r2SCAN + SOC predicts that HgSe₃Zn₂ (Cc) has an energy separation between the VBM and the split-off band of 0.33 eV, a valence-band spin-splitting energy of 0.00 meV, a spin-splitting coefficient αVB of 0.09 eV Å and a conduction band spin-splitting energy of 0.00 meV. r2SCAN shifted to the HSE06 gap + SOC gives Ba₂O₇Pa₂ (Imma) a refractive index along the a axis at 589 nm of 1.94, a real part of the refractive index for E ∥ b at 589 nm of 1.95 and an index of refraction along c at a wavelength of 589 nm of 1.96. r2SCAN+rVV10 gives In₃Te (Imm2) a formation energy from the elements of -0.15 eV atom⁻¹. r2SCAN + SOC predicts that Ba₃F₂N₂Sr (Cm) has a valence-band spin-splitting energy of 27 meV, a spin-splitting coefficient αVB of 0.13 eV Å and a conduction band spin-splitting energy of 0.00 meV. r2SCAN gives PtSbSn (P2₁/c) a Pt–Sb nearest-neighbor distance of 2.67 Å and a Pt–Sn nearest-neighbor distance of 2.68 Å. r2SCAN gives Al₆CoSi₂ (P6̄2m) a Drude plasma frequency of 5.11 eV, an rms Fermi velocity ⟨v_F²⟩^(1/2) of 9.34 ×10⁵ m/s, an interconnect figure of merit ρλ of 18.2 ×10⁻¹⁶ Ω m², a minimum plasma frequency of 3.94 eV, a highest plasma frequency ωp in any direction of 6.88 eV and an electrical resistivity times electron mean free path (ρ·λ) for transport along the best axis of 10.5 ×10⁻¹⁶ Ω m². r2SCAN gives La2CeCuS5 (Cmc21) a La-5d N(EF) per eV per La atom of 0.054, a La-4f N(EF) per eV per La atom of 0.006, a Ce-5d N(EF) per eV per Ce atom of 0.050, a Ce-4f N(EF) per eV per Ce atom of 2.47, a Cu-3d N(EF) per eV per Cu atom of 0.026 and a S-3p N(EF) per eV per S atom of 0.006. r2SCAN predicts that double perovskite IrO₆Sr₂Y (P2₁/c) has a theoretical band gap in the semiconducting spin channel of 3.34 eV. r2SCAN predicts that Cr₅Fe₃ (Cmmm) has a number of electrons in occupied 3d states per Cr atom of 5.0, a chromium 3d band centre (filled states only, Fermi level at zero) of -2.67 eV, a number of electrons in occupied 3d states per Fe atom of 6.7 and an iron 3d band centre (filled states only, Fermi level at zero) of -2.93 eV. r2SCAN gives Ni₃SrZn₆ (R3m) a free-carrier plasma energy without interband screening of 3.49 eV, a smallest principal value of unscreened ħω_p of 3.22 eV, a lowest plasmon energy of 11.92 eV, a Q_LSP (−ε′/ε″) at 633 nm of 0.33, a solar absorptivity of the opaque material of 36 % and a visible transmittance T_vis at a film thickness of 10 nm of 25 %. r2SCAN predicts that Ga₃Pt₄Zn₄ (Immm) has a Drude plasma frequency of 5.66 eV, an rms Fermi velocity ⟨v_F²⟩^(1/2) of 6.88 ×10⁵ m/s, an interconnect figure of merit ρλ of 12.7 ×10⁻¹⁶ Ω m², a minimum plasma frequency of 5.28 eV, a highest plasma frequency ωp in any direction of 5.90 eV and an electrical resistivity times electron mean free path (ρ·λ) for transport along the best axis of 12.1 ×10⁻¹⁶ Ω m². r2SCAN predicts that AuGaSnZr (Pmmm) has an average volume per atom of 19.3 Å³ per atom. HSE06 predicts that α-F₃Fe has a theoretical energy band gap of 5.45 eV. r2SCAN gives C₂O₆Rb₂Rh (C2/m) a magnetic moment per atom of 0.00 μ_B/atom. r2SCAN+rVV10 gives CdHgMg₂Se₄ (I4̄2m) an average volume per atom of 27.3 Å³ per atom. r2SCAN predicts that InY₄Zn (P4/mmm) has a real part of the dielectric constant at a wavelength of 633 nm of 0.59 and an absorptive part ε2 of the complex permittivity for 633 nm light of 17.